{"formula": "Ti2CN", "sg": "I4_1/amd, No. 141", "case": "interstitial Pd, atomically ordered alloy", "xc": "RPBE on r2SCAN geometries", "remark": "not checked against measurements; it pushes an atom of N off its site", "heat of solution of Pd from bulk palladium [eV]": 7.55}
{"formula": "Ta2C", "sg": "P-3m1", "case": "interstitial N, most stable site, N next to 6 Ta and 2 C, N taken from N2 gas", "xc": "RPBE on rescaled r2SCAN geometries", "remark": "not checked against measurements", "solution energy without ZPE correction [eV]": -0.66, "solution energy E_sol with r²SCAN ZPE [eV]": -0.63}
{"formula": "zirconium disilicide (ZrSi2)", "sg": "Cmcm, No. 63", "case": "Sb at the Si position, energetically preferred site among the inequivalent ones", "xc": "optB86b-vdW on r2SCAN geometries", "remark": "not checked against measurements", "heat of solution of antimony (references: bulk Sb and bulk Si) [eV]": 0.87}
{"formula": "interstitially incorporated Ga in amorphous La2Si2O7", "case": "q = +1 e, Fermi level in mid-gap, arithmetic mean over the global-minimum sites of the cells", "xc": "r²SCAN", "remark": "not checked against measurements; a learned potential made the glass", "heat of solution relative to bulk Ga [eV]": 0.39, "solution energy relative to a free Ga atom [eV]": -2.45}
{"formula": "TaN", "sg": "P-62m", "case": "Sn on N's site, rich limits set by the pure elements or spontaneous vacancies, ignoring other compounds", "xc": "PBEsol on r2SCAN geometries", "remark": "not checked against measurements; may not be converged with the cell's size", "dissolution energy of Sn from bulk Sn (Ta-rich) [eV]": 8.67, "dissolution energy of Sn from bulk Sn (N-rich) [eV]": 11.36}
{"formula": "an extra Rh atom in amorphous Ge2As3Se5", "case": "charge +3, Fermi level at mid-gap, mean over cells' lowest sites", "xc": "HSE06 on r2SCAN geometries", "remark": "not checked against measurements; a learned potential made the glass; the guest binds to a flaw of the glass in some cells; the glass settled further in some cells", "solution energy relative to a free Rh atom [eV]": -3.37}
{"formula": "tungsten disilicide (WSi2)", "sg": "I4/mmm, No. 139", "case": "interstitial Ga", "xc": "r²SCAN", "remark": "not checked against measurements; may not be converged with the cell's size; a lower, disordered structure isn't counted; it pushes an atom of Si off its site", "heat of solution of Ga from bulk gallium [eV]": 6.37}